Calculated properties

According to r2SCAN, beryllium interstitial in amorphous Ti47N33O20 (largest interstitial voids as initial sites, relaxed, arithmetic mean over sites) (remark: a learned potential made the glass) has a magnetic moment of Be (at the easiest hop's saddle) of 0 μB and a distance from Be to its nearest atom (at the easiest hop's saddle) of 1.60 Å. At the r2SCAN level, beryllium interstitial in amorphous NbN (largest interstitial voids as initial sites, relaxed, arithmetic mean over sites) (remark: a learned potential made the glass) shows a magnetic moment of Be (at rest) of 0 μB and a distance from Be to its nearest atom (at rest) of 1.68 Å.